| crystal | system | theory | remark | result |
|---|---|---|---|---|
| tBuOH adsorbed on bare CoSi2(111), ending in a Si-Co-Si trilayer | non-dissociative adsorption, θ = 0.91 nm⁻² | r2SCAN+rVV10 | - | shortest bond length between an O atom of the adsorbate and an Si atom of the surface 1.88 angstrom; largest change in C–O bond distance upon adsorption 0.079 angstrom; largest change in O–H bond distance upon adsorption 0.018 angstrom; maximum adsorption-induced C–C bond length change -0.016 angstrom |
| HCOOH adsorbed on bare NiSi(010), in the setting Pnma, whose b is the shortest axis | coverage 0.89 per nm², intact | rev-vdW-DF2 | the thin slab distorts; the surface is metastable, as it has a lower form | shortest bond length between an O atom of the adsorbate and an Si atom of the surface 1.70 angstrom |